Compound & Symmetry & Theory & net spin moment [μ_B/atom] \\
\hline
FeBaSTe & No. 25 & PBE & 0.72 \\